Computed values

According to RPBE, Ge segregated at the Σ5 (310)[001] symmetric tilt grain boundary in fcc Cu (1 solute atom per 0.81 nm²) (remark: the same calculation in r2SCAN missed its lab check) has a min E_seg vs. substitutional solute in bulk Cu (E_seg < 0: segregation favored) of -0.33 eV.

According to PBEsol ΔSCF on r2SCAN+rVV10 geometries, a Cl atom (in Cl3Hf; bonded to Hf, and to Zr of the surface; Cl-Hf 2.49 Å, Cl-surface Zr 2.81 Å) of the adsorbed product of the step HfCl4 → HfCl3* + Cl* on bare (-111) surface of monoclinic ZrO2 (areal coverage of 0.75 per square nanometer) (remark: not checked against measurements; the product may have lower forms) has a Cl 2p3/2 binding energy shift relative to Cl bonded to Hf in gas-phase HfCl4 of -1.92 eV.